Computed values

Calculations on a complex of magnesium on the hafnium site and tin on the hafnium site in monoclinic hafnia (charge -1, spin 1/2, about C1 symmetry, nucleus: Sn with 7 O at 2.04 to 2.36 Å, part of the defect, 2.21 Å from the atom with the most spin) with hybrid DFT (HSE06) (remark: this charge is never the stable one; the isotropic part lacks core polarization) yield a tin-119 hyperfine tensor eigenvalue with the smallest absolute value of 109 MHz, an A(¹¹⁹Sn) principal value (middle in magnitude) of 115 MHz and an A(¹¹⁹Sn) principal value (largest in magnitude) of 126 MHz. Calculations on manganese on the tin site in rutile tin dioxide (P42/mnm) (charge +1, spin 2, about C2v symmetry, nucleus: Sn with 6 O at 2.02 to 2.25 Å, 3.94 Å from the atom with the most spin, mean of 2 alike) with hybrid DFT (HSE06) (remark: the isotropic part lacks core polarization) yield a tin-119 hyperfine tensor eigenvalue with the smallest absolute value of 19.0 MHz, an A(¹¹⁹Sn) principal value (middle in magnitude) of 20.4 MHz and an A(¹¹⁹Sn) principal value (largest in magnitude) of 22.6 MHz. With hybrid DFT (HSE06), we obtain for a complex of nitrogen on the oxygen site and tin on the gallium site in β-gallium(III) oxide (charge +1, spin 1/2, on the Ga site with 6 O at a mean 2.00 Å and the O site with 3 Ga at a mean 1.87 Å, about Cs symmetry, nucleus: Sn with 5 O at 2.03 to 2.11 Å and 1 N at 2.05 Å, part of the defect, 2.05 Å from the atom with the most spin) (remark: the isotropic part lacks core polarization) a tin-119 hyperfine tensor eigenvalue with the smallest absolute value of 326 MHz, an A(¹¹⁹Sn) principal value (middle in magnitude) of 335 MHz and an A(¹¹⁹Sn) principal value (largest in magnitude) of 360 MHz. With hybrid DFT (HSE06), we obtain for a complex of a substitutional magnesium impurity and a substitutional tin impurity in diamond (carbon) (charge -1, spin 1/2, about C1 symmetry, nucleus: Sn with 6 C at 1.99 to 2.31 Å and 1 Mg at 2.30 Å, part of the defect, 3.47 Å from the atom with the most spin) (remark: the isotropic part lacks core polarization) a tin-119 hyperfine tensor eigenvalue with the smallest absolute value of -60.6 MHz, an A(¹¹⁹Sn) principal value (middle in magnitude) of -61.2 MHz and an A(¹¹⁹Sn) principal value (largest in magnitude) of -83.6 MHz.